DFT results

Task: estimate the r2SCAN ΔSCF on r2SCAN+rVV10 geometries result for an O atom (bonded to C and Si, and to Zr of the surface) of intact adsorbed SiMe3(OMe) on bare monoclinic-phase ZrO₂ (1̄11) substrate (at a coverage of 0.75/nm²) (remark: its lab check passed, but had no case like this; at best metastable, as a reacted form is lower).
Answer: O 1s BE (vs. E_vac of the adsorbate-free surface, one-point calibration to experiment) 538.11 eV, XPS chemical shift of O 1s from the substrate component 2.96 eV, initial-state contribution to the O 1s core-level shift relative to the substrate peak 1.55 eV and O 1s XPS shift due to final-state effects, measured from the substrate's own peak 1.41 eV

Q: What does r2SCAN ΔSCF on r2SCAN+rVV10 geometries give for a surface O atom (bonded to Ru, and to Si of the adsorbate; 0.8 Å above the adsorbate-free surface's top heavy atom) beside reacted SiH3(NEt2) (split into C4H11NSi (on O and Ru) and 2 × H (on Ru)) on Ru(0001), with a quarter layer of O in hcp hollows (2×2) (coverage 0.99 per nm²) (remark: its lab check passed, but had no case like this; other products may be lower)?
A: The O 1s core-level binding energy (CLBE, Fermi-level reference, aligned to one measured peak) is 529.21 eV.

Q: What does HSE06 ΔSCF on r2SCAN+rVV10 geometries give for a surface O atom (bonded to H and 2 La, and to Ta of the adsorbate; donating an H bond to O; 0.1 Å below the adsorbate-free surface's top heavy atom) beside the adsorbed product of the step O-H* + O-Ta(NMe2)4* → (O)2Ta(NMe2)3* + HNMe2 (earlier: Ta(NMe2)5 binds at O-H and loses NMe2 as HNMe2) on hexagonal La₂O₃(0001) hydroxylated to 10.0 OH groups/nm² (at a coverage of 0.83/nm²) (remark: its lab check passed, but had no case like this; one of several forms of this termination; the surface is metastable, as it has a lower form; the product may have lower forms; a little less sure, as it converged slowly)?
A: The O 1s BE (vs. E_vac of the adsorbate-free surface, one-point calibration to experiment) is 534.68 eV.

Q: What does HSE06 ΔSCF on r2SCAN+rVV10 geometries give for a surface O atom (bonded to H, and to Ta of the adsorbate; donating an H bond to O; 1.1 Å above the adsorbate-free surface's top heavy atom) beside reacted TaBr5 (turned into Br5HOTa (with OH from the slab, with no bond to the surface)) on hydroxylated alpha-phase Al₂O₃ (0001) with 15.3 × 10¹⁴ bridging OH groups per cm² (at a coverage of 0.73/nm²) (remark: its lab check passed, but had no case like this; other products may be lower)?
A: The O 1s BE (vs. E_vac of the adsorbate-free surface, one-point calibration to experiment) is 535.29 eV and the XPS chemical shift of O 1s from the substrate component is 1.13 eV.

Q: What does PBEsol ΔSCF on r2SCAN+rVV10 geometries give for a surface O atom (bonded to 3 Hf, and to Al of the adsorbate; 3.1 Å below the adsorbate-free surface's top heavy atom) beside intact adsorbed AlEt3 on amorphous HfO₂ surface with F at an areal density of 6.7 atoms/nm² (at a coverage of 0.84/nm²) (remark: its lab check passed, but had no case like this; one small patch, and a learned potential made the glass; the surface is metastable, as it has a lower form)?
A: The O 1s BE (vs. E_vac of the adsorbate-free surface, one-point calibration to experiment) is 536.56 eV and the XPS chemical shift of O 1s from the substrate component is 0.78 eV.

Task: estimate the r2SCAN ΔSCF on r2SCAN+rVV10 geometries result for an O atom (bonded to C, and to Ru of the surface; one of 2 alike) of intact adsorbed dicobalt hexacarbonyl tert-butylacetylene on bare RuAl(110) surface (at a coverage of 1.00/nm²) (remark: its lab check passed, but had no case like this; partly dissociated, with a bond stretched by over 18%; at best metastable, as a reacted form is lower).
Answer: O 1s core-level binding energy (CLBE, Fermi-level reference, aligned to one measured peak) 530.78 eV

Q: What does r2SCAN ΔSCF on r2SCAN+rVV10 geometries give for an O atom (in C2F3O2; bonded to C, and to Ga of the surface; one of 2 alike) of the adsorbed product of the step OH* + CF3COOH → O2CCF3* + H2O on hydroxylated (010) surface of β-Ga₂O₃ with OH densities of 5.8 nm⁻² (terminal) and 5.8 nm⁻² (bridging) (at a coverage of 0.73/nm²) (remark: its lab check passed, but had no case like this; the product may have lower forms)?
A: The O 1s BE (vs. E_vac of the adsorbate-free surface, one-point calibration to experiment) is 537.52 eV, the XPS chemical shift of O 1s from the substrate component is 1.78 eV, the initial-state contribution to the O 1s core-level shift relative to the substrate peak is 0.86 eV and the O 1s XPS shift due to final-state effects, measured from the substrate's own peak is 0.92 eV.

Task: estimate the HSE06 ΔSCF on r2SCAN+rVV10 geometries result for a surface O atom (bonded to Si, and to Hf of the adsorbate; 1.0 Å below the adsorbate-free surface's top heavy atom) beside reacted Hf(OiPr)4 (split into C9H21HfO3 (on O) and C3H7O (on Si)) on amorphous SiO₂ bearing 4.1 silicon-bound CH₃ groups per square nanometer (at a coverage of 0.34/nm²) (remark: its lab check passed, but had no case like this; one small patch, and a learned potential made the glass; other products may be lower).
Answer: O 1s BE (vs. E_vac of the adsorbate-free surface, one-point calibration to experiment) 535.93 eV and XPS chemical shift of O 1s from the substrate component -1.35 eV

Task: estimate the RPBE ΔSCF on r2SCAN+rVV10 geometries result for an O atom (bonded to C and Ti) of intact adsorbed Ti(OiPr)4 on clean Ir(111) (at a coverage of 0.63/nm²) (remark: its lab check passed, but had no case like this; a charge-transfer final state, so the main line may lie higher).
Answer: O 1s core-level binding energy (CLBE, Fermi-level reference, aligned to one measured peak) 531.29 eV

Task: estimate the r2SCAN ΔSCF on r2SCAN+rVV10 geometries result for an O atom (bonded to H and C) of intact adsorbed HCOOH on bare InP(110) surface (at a coverage of 0.68/nm²) (remark: its lab check passed, but had no case like this; less sure, as electrons probably drifted into a level that the hole pulls down).
Answer: O 1s BE (vs. E_vac of the adsorbate-free surface, one-point calibration to experiment) 538.84 eV

Task: estimate the HSE06 ΔSCF on r2SCAN+rVV10 geometries result for an O atom (in C4H10AlO; bonded to C and Al, and to Ga of the surface) of reacted AlMe2(OiPr) (split into C4H10AlO (on Ga and N) and CH3 (on Ga)) on bare GaN(10-10) (coverage 1.01 per nm²) (remark: its lab check passed, but had no case like this; other products may be lower).
Answer: O 1s BE (vs. E_vac of the adsorbate-free surface, one-point calibration to experiment) 536.92 eV

Task: estimate the PBEsol ΔSCF on r2SCAN+rVV10 geometries result for a surface O atom (bonded to Zn, and to Si of the adsorbate; accepting an H bond from O; 0.6 Å above the adsorbate-free surface's top heavy atom) beside reacted SiH2Cl2 (split into ClH2Si (on O) and Cl (on Zn)) on hydroxylated wurtzite ZnO(0001) surface with 5.6 OH per nm² in bridge sites (at a coverage of 0.92/nm²) (remark: its lab check passed, but had no case like this; the slab has an unscreened polarization field; the slab's own field lowers the top's lines by roughly 0.2 eV against the substrate's; other products may be lower).
Answer: O 1s BE (vs. E_vac of the adsorbate-free surface, one-point calibration to experiment) 534.07 eV and XPS chemical shift of O 1s from the substrate component 0.54 eV

Task: estimate the HSE06 ΔSCF on r2SCAN+rVV10 geometries result for a surface O atom (bonded to Cu, and to C of the adsorbate; 1.3 Å above the adsorbate-free surface's top heavy atom) beside reacted 1,3-dimethylimidazol-2-ylidene (turned into C5H8N2O (with O from the slab, with no bond to the surface)) on bare Cu₂O(111) surface (at a coverage of 0.81/nm²) (remark: its lab check passed, but had no case like this; another termination may be more stable; the surface is metastable, as it has a lower form; includes a rearrangement of the slab; other products may be lower).
Answer: O 1s BE (vs. E_vac of the adsorbate-free surface, one-point calibration to experiment) 537.36 eV and XPS chemical shift of O 1s from the substrate component 1.69 eV

Q: What does HSE06 ΔSCF on r2SCAN+rVV10 geometries give for an O atom (in C4H13N2OSn; bonded to H and Sn; donating an H bond to O) of the adsorbed product of the step O-Sn(NMe2)3* + H2O → O-Sn(NMe2)2(OH)* + HNMe2 (earlier: Sn(NMe2)4 binds at O-H and loses NMe2 as HNMe2) on amorphous InGaZnO₄ surface at a coverage of 6.9 OH per nm² (at a coverage of 0.86/nm²) (remark: its lab check passed, but had no case like this; one small patch, and a learned potential made the glass; the surface is metastable, as it has a lower form; the product may have lower forms)?
A: The O 1s BE (vs. E_vac of the adsorbate-free surface, one-point calibration to experiment) is 535.32 eV and the XPS chemical shift of O 1s from the substrate component is 0.78 eV.

Task: estimate the PBEsol ΔSCF on r2SCAN+rVV10 geometries result for a surface O atom (bonded to 3 Mo, and to Hf of the adsorbate; 0.2 Å above the adsorbate-free surface's top heavy atom; one of 2 alike) beside reacted Hf(NEt2)4 (split into C12H30HfN3 (on O) and C4H10N (on Mo)) on Mo(110)-(2×1) with 0.5 ML of O in threefold hollow sites (at a coverage of 0.55/nm²) (remark: its lab check passed, but had no case like this; other products may be lower).
Answer: O 1s core-level binding energy (CLBE, Fermi-level reference, aligned to one measured peak) 530.68 eV

Task: estimate the PBEsol ΔSCF on r2SCAN+rVV10 geometries result for an O atom (bonded to C and Sn, and to 2 Cu of the surface) of intact adsorbed Sn(OMe)4 on clean Cu(111) (at a coverage of 1.14/nm²) (remark: its lab check passed, but had no case like this; partly dissociated, with a bond stretched by over 18%).
Answer: O 1s core-level binding energy (CLBE, Fermi-level reference, aligned to one measured peak) 530.75 eV

Q: What does PBEsol ΔSCF on r2SCAN+rVV10 geometries give for a surface O atom (bonded to H and Ti, and to Ti of the adsorbate; 0.4 Å above the adsorbate-free surface's top heavy atom) beside the adsorbed product of the step O-Ti(OMe)3* + H2O → O-Ti(OH)(OMe)2* + MeOH (earlier: Ti(OMe)4 monomer binds at O-H and loses OMe as MeOH) on hydroxylated anatase TiO₂(001) at a terminal OH coverage of 4.7 nm⁻² (at a coverage of 0.78/nm²) (remark: its lab check passed, but had no case like this; the real surface's full reconstruction is left out; the product may have lower forms)?
A: The O 1s BE (vs. E_vac of the adsorbate-free surface, one-point calibration to experiment) is 537.58 eV and the XPS chemical shift of O 1s from the substrate component is 1.89 eV.

Q: What does PBEsol ΔSCF on r2SCAN+rVV10 geometries give for a surface O atom (bonded to Si, and to Ti of the adsorbate; accepting an H bond from N; 0.1 Å above the adsorbate-free surface's top heavy atom) beside reacted Ti(NMe2)4 (turned into C8H25N4Ti (with H from the slab, on O)) on β-Si₃N₄(0001) surface with 6.0 OH and 6.0 NH groups per nm² (at a coverage of 0.67/nm²) (remark: its lab check passed, but had no case like this; the surface is metastable, as it has a lower form; other products may be lower)?
A: The O 1s BE (vs. E_vac of the adsorbate-free surface, one-point calibration to experiment) is 535.62 eV.

Q: What does HSE06 ΔSCF on r2SCAN+rVV10 geometries give for an O atom (in HO2; bonded to H and O; accepting an H bond from O, donating an H bond to O) of the adsorbed product of the step OH* + H2O2 → OOH* + H2O on hydroxylated rutile SnO2(110), with 4.7 terminal OH and 4.7 bridging OH per nm² (coverage 0.78 per nm²) (remark: its lab check passed, but had no case like this; the product may have lower forms)?
A: The O 1s BE (vs. E_vac of the adsorbate-free surface, one-point calibration to experiment) is 538.52 eV and the XPS chemical shift of O 1s from the substrate component is 2.49 eV.

Q: What does r2SCAN ΔSCF on r2SCAN+rVV10 geometries give for an O atom (in CO; bonded to C) of the adsorbed product of the step Ni(CO)4 → Ni(CO)3* + CO* on clean Pt(111) (at a coverage of 0.94/nm²) (remark: its lab check passed, but had no case like this; the program warned about the relaxation's electronic state; the product may have lower forms)?
A: The O 1s core-level binding energy (CLBE, Fermi-level reference, aligned to one measured peak) is 530.36 eV.

Task: estimate the r2SCAN ΔSCF on r2SCAN+rVV10 geometries result for an O atom (in C12H10Co2O6; bonded to C; 2.8 Å above the adsorbate-free surface's top heavy atom) of reacted dicobalt hexacarbonyl tert-butylacetylene (rearranged) on bare AlN(101̄0) surface (at a coverage of 0.59/nm²) (remark: its lab check passed, but had no case like this; other products may be lower; less sure, as electrons probably drifted into a level that the hole pulls down).
Answer: O 1s BE (vs. E_vac of the adsorbate-free surface, one-point calibration to experiment) 538.25 eV

Q: What does RPBE ΔSCF on r2SCAN+rVV10 geometries give for an O atom (in C11H10Co2O5; bonded to C; one of 5 alike) of the adsorbed product of the step CCTBA → CO* + C11H10Co2O5* (CCTBA dissociates at its Co-C bond) on clean Al(111) (at a coverage of 0.91/nm²) (remark: its lab check passed, but had no case like this; the product may have lower forms)?
A: The O 1s core-level binding energy (CLBE, Fermi-level reference, aligned to one measured peak) is 532.82 eV.